Calculated properties

Ag-Cu compound AgCu2 [P63/mmc] by HSEsol -> min. optical phonon freq. at Γ (imag. as negative) 47.95 cm⁻¹
CsCl-type LiPd [Pm-3m], +3% (111) biaxial strain by hybrid DFT (HSE06) -> min. optical phonon freq. at Γ (imag. as negative) 320.6 cm⁻¹